Simulation summary

Zn₂Ta [I4/mmm, No. 139] by HSE06 => lowest optical phonon at the zone centre (negative if imaginary) 133.4 cm⁻¹
Cu₆AuGe [P6̄m2, No. 187] by PBEsol => lowest optical phonon at the zone centre (negative if imaginary) 88.65 cm⁻¹, resistivity from phonons at 300 K (in the basal plane) 11.65 μΩ cm, resistivity from phonons at 300 K (along c) 7.165 μΩ cm, electron-phonon coupling constant λ 0.320, electrons' mean free path at 300 K 12.43 nm